Computed values

Formula; Space group; Case; Theory; Remark; Result
pristine (1̄11) facet of monoclinic-phase HfO₂; -; ordered monolayer of the carboxylic acid C12H24O3 (R-COOH → RCOO* + H*, R = 11-hydroxyundecyl, H* on a surface anion), 2.29 molecules per nm², 1 per cell; rev-vdW-DF2; -; "number of gauche dihedrals in the tail chains 0 per cell; number of adsorbate–surface bonds averaged over the molecules 2 per molecule; average distance from the adsorbate's O to the surface Hf atoms it is bonded to 2.20 angstrom"
ZnO; P6₃mc; slip by 1/3[1-100] on (0001), in the glide set, under 2% compressive biaxial strain in the plane; PBEsol on r2SCAN geometries; not checked against measurements; "unstable SFE with out-of-plane relaxation only 1012 mJ/m²; γ-surface energy at the full slip vector, atoms relaxed only perpendicular to the slip plane 37.1 mJ/m²"
Pt₅MgAs; P4/mmm; r2SCAN structure; r2SCAN+SOC + Boltzmann transport with a constant relaxation time; the same calculation in r2SCAN missed its lab check on Hall coefficients for a constant mean free path; "weak-field ordinary Hall coefficient at 295 K with the magnetic field along the a axis 6.89 ×10⁻¹⁰ m³/C; R_H (ordinary, B → 0, B ∥ c, T = 295 K, negative if electron-like) 1.37 ×10⁻¹⁰ m³/C; direction-averaged ordinary low-field Hall coefficient R_H at 295 K (negative for electrons) 5.05 ×10⁻¹⁰ m³/C"
SiO₂/4H-SiC stack with (0001) and (000-1) interfaces (model 3); -; "Si dangling bond (backed by three C) (charge 0; spin moment 1 μB; 0.7 Å into the 4H-SiC from the interface at the Si face (0001) of 4H-SiC; nearest its centre are Si at 0.0 Å, C at 1.9 Å and C at 1.9 Å) in a stack"; PBEsol on HSE06 geometries; "atoms' shifts narrowly missed their lab check; one small model of the interface"; "initial-state contribution to the defect-induced Si 2p binding-energy shift of an atom 0.0 Å from the defect's center 0.15 eV; mean initial-state C 1s core-level shift (CLS) in binding energy due to the defect for 3 atoms at 1.9 Å from its centre 0.10 eV; mean initial-state Si 2p core-level shift (CLS) in binding energy due to the defect for 2 atoms at 3.0 Å from its centre 0.01 eV; mean initial-state Si 2p core-level shift (CLS) in binding energy due to the defect for 5 atoms at 3.1 Å from its centre 0.01 eV; initial-state contribution to the defect-induced Si 2p binding-energy shift of an atom 3.2 Å from the defect's center 0.01 eV; initial-state contribution to the defect-induced Si 2p binding-energy shift of an atom 3.3 Å from the defect's center 0.00 eV"